Simulation summary

ScPb2TaO6 [Pmm2] | DFT-PBEsol (remark: doubtful: it includes the strain energy of another functional's geometry) | formation energy -2.38 eV per atom
Ba2OS [R-3m] | DFT-PBEsol | formation energy -2.32 eV per atom
Ga2PI [P3m1] | PET-MAD-S 1.6 (machine-learned potential) (remark: doubtful: it includes the strain energy of another functional's geometry) | formation energy -0.17 eV per atom
GeSSe [P3m1] | DFT-PBE (remark: doubtful: it includes the strain energy of another functional's geometry) | formation energy -0.14 eV per atom
γ-Cu3Sn [Fm-3m] | PET-OMat-S (machine-learned potential) | formation energy 0.06 eV per atom; vs experiment: Cu3Sn (ε): formation enthalpy -30 kJ/mol
Li8SrMgB4O12 [P2/m] | DFT-PBEsol (remark: doubtful: it includes the strain energy of another functional's geometry) | formation energy -2.40 eV per atom
MoPtSe2Te2 [P3m1] | DFT-PBE (remark: doubtful: it includes the strain energy of another functional's geometry) | formation energy -0.23 eV per atom
CoPd [Pmm2], spins ferromagnetic | DFT-PBEsol | formation energy 0.08 eV per atom
Mo4S4Se3Te [P3m1] | PBE+D3(BJ) | formation energy -0.76 eV per atom
GeHf5N8 [I-4] | DFT (LDA) (remark: doubtful) | formation energy -1.47 eV per atom
ordered Mg0.375Zn0.25Cd0.375S [Pm] | DFT (LDA) | formation energy -1.04 eV per atom
ordered Ge0.5Si0.5ZrO4 [Imm2] | MACE-MPA-0 (machine-learned potential) | formation energy -2.77 eV per atom
InGa3Te2Se2 [P3m1] | PBE+D3(BJ) | formation energy -0.37 eV per atom
SmCr4Si [Cmmm] | DFT-PBE | formation energy 0.08 eV per atom
ordered InTe0.5Se0.5, free-standing 2D crystal | r²SCAN+D3(BJ) (remark: doubtful: it includes the strain energy of another functional's geometry) | formation energy -0.49 eV per atom
HfSnO4 [Cm] | SevenNet-0+D3(BJ) (machine-learned potential) | formation energy -2.62 eV per atom
ordered Cd0.5Zn0.5O [P3m1] | DFT-r2SCAN | formation energy -1.37 eV per atom
In3GaN4 [P3m1] | DFT-r2SCAN | formation energy -0.18 eV per atom
WPt6Al6 [Cm] | PET-OMat-S (machine-learned potential) | formation energy -0.63 eV per atom
manganous sulfide [R-3m] | DFT-r2SCAN (remark: doubtful: it includes the strain energy of another functional's geometry) | formation energy -1.08 eV per atom; vs experiment: MnS (α (alabandite), Fm-3m): formation enthalpy -205 kJ/mol, or -1.0624 eV/atom (298.15 K)
Y3TlP4 [Pm-3m] | DFT-r2SCAN | formation energy -1.26 eV per atom
LiFeNbO4 [P4_322] | PBE+U | formation energy -2.51 eV per atom
Zr2CN [Fmmm] | PET-OMat-S (machine-learned potential) | formation energy -1.42 eV per atom
Co3NiSi4 [R3] | DFT-PBEsol | formation energy -0.66 eV per atom
Li7HfO6 [R3] | SevenNet-0 (machine-learned potential) | formation energy -2.15 eV per atom
AlCu [Pm-3m] | PBE+D3(BJ) (remark: doubtful: it includes the strain energy of another functional's geometry) | formation energy -0.15 eV per atom; vs experiment: AlCu (C2/m): formation enthalpy -9.8 kcal/mol, or -0.212 eV/atom (298 K)
CsCrNb2O7 [Pmc21] | PBE+U | formation energy -2.68 eV per atom
CaF2 [Pnma] | DFT (LDA) (remark: doubtful: it includes the strain energy of another functional's geometry) | formation energy -4.31 eV per atom; vs experiment: CaF2 (Fm-3m): formation enthalpy -290.3 kcal/mol
In2GaAlSe6 [R3] | DFT-PBEsol | formation energy -0.53 eV per atom
ordered Hf0.5Ti0.5N [P4/mmm] | DFT (LDA) (remark: doubtful: it includes the strain energy of another functional's geometry) | formation energy -2.10 eV per atom
Ru3IrO8 [Cmmm] | LAK | formation energy -1.30 eV per atom
TaW2Re [F-43m] | RPBE (remark: doubtful: it includes the strain energy of another functional's geometry) | formation energy -0.12 eV per atom